Computed values

1. Cu3FeSb2 (No. 99): DFT (PBE) a-axis lattice constant 3.964 Å, c lattice constant 6.295 Å, calculated density 8.225 g/cm3, mean nearest-neighbour distance 2.621 Å, average distance d_avg from Fe to the 9 nearest atoms 2.711 Å
2. CNb2 (No. 164): DFT (PBE) a-axis lattice constant 3.135 Å, c lattice constant 4.986 Å [expt.: a = 3.128, c = 4.974 Å (Mo2C type, pseudohexagonal)]
3. ordered Si0.5Sn0.5 (No. 156), As at the Sn position (AsSn) (next to 3 Si and 1 Sn), 1/12 substitution: DFT-LDA a-axis lattice constant 4.155 Å, c lattice constant 10.37 Å, mean distance between the dopant and its 4 nearest neighbours 2.530 Å, relative change in volume per atom -1.518 %
4. ordered Ge0.5Si0.5O2 (No. 14): DFT (PBE) a-axis lattice constant 5.169 Å, b-axis length 4.368 Å, c lattice constant 5.168 Å, calculated density 5.143 g/cm3, mean nearest-neighbour distance 1.797 Å, β angle of the conventional unit cell 114.3 degrees
5. Ga5P2Bi3 (Imm2), Si substituting for Ga (next to 4 Bi), 10% Si: DFT (PBE) a-axis lattice constant 4.298 Å, b-axis length 21.63 Å, c lattice constant 6.012 Å, mean distance between the dopant and its 4 nearest neighbours 2.706 Å, relative change in volume per atom 0.529 %
6. NiRu3 (No. 47): DFT (PBEsol) a-axis lattice constant 2.641 Å, b-axis length 3.706 Å, c lattice constant 5.183 Å, calculated density 11.85 g/cm3, mean nearest-neighbour distance 2.553 Å, smallest interatomic separation 2.514 Å
7. ordered Ge0.75Si0.25 (No. 186), -1.6% biaxial strain in the (0001) plane: DFT (PBEsol) a-axis lattice constant 3.903 Å, c lattice constant 13.07 Å
8. Te2Zr (No. 164), -0.75% biaxial strain in the (0001) plane: PBE+D3(BJ) a-axis lattice constant 3.846 Å, c lattice constant 6.565 Å [expt.: unstrained Te2Zr (CdI2 type, P-3m1): a = 3.95 Å]
9. ordered In0.5Ga0.5Se (No. 160), Cd at the Ga position (CdGa), 1/7 substitution: PBE+D3(BJ) a-axis lattice constant 3.932 Å, c lattice constant 23.99 Å, mean distance between the dopant and its 4 nearest neighbours 2.683 Å, relative change in volume per atom 0.425 %
10. FeCoNi (I4mm), Zn substituting for Fe, 11.1% Zn: DFT (PBEsol) a-axis lattice constant 2.458 Å, c lattice constant 10.62 Å, mean distance between the dopant and its 12 nearest neighbours 2.506 Å, relative change in volume per atom 0.315 %
11. TiTaNb2C4 (P4mm), W substituting for Nb (site 2 of 2), 1 in 8: r2SCAN meta-GGA a-axis lattice constant 3.137 Å, c lattice constant 8.861 Å, mean distance between the dopant and its 6 nearest neighbours 2.200 Å, relative change in volume per atom -0.623 %
12. ordered Hf0.25Ti0.75N (No. 166): r2SCAN meta-GGA a-axis lattice constant 3.060 Å, c lattice constant 29.77 Å
13. ordered Mg0.5Hg0.5I2 (No. 11): PBE+D3(BJ) a-axis lattice constant 8.662 Å, b-axis length 4.355 Å, c lattice constant 13.36 Å, calculated density 5.101 g/cm3, mean nearest-neighbour distance 2.771 Å, β angle of the conventional unit cell 108.9 degrees
14. Na6S7Sn2 (No. 15), Al at the Sn position (AlSn), 1/4 substitution: DFT (PBE) a-axis lattice constant 9.288 Å, b-axis length 10.80 Å, c lattice constant 15.37 Å, mean distance between the dopant and its 4 nearest neighbours 2.257 Å, relative change in volume per atom -2.187 %
15. LiCrRu2 (Fm-3m): DFT (PBE) a-axis lattice constant 5.824 Å, calculated density 8.778 g/cm3, mean nearest-neighbour distance 2.522 Å, smallest interatomic separation 2.522 Å
16. TlBPAs (R3m), Ge substituting for As, 7.69% Ge: DFT (PBEsol) a-axis lattice constant 3.734 Å, c lattice constant 19.50 Å, mean distance between the dopant and its 3 nearest neighbours 2.218 Å, relative change in volume per atom -0.460 %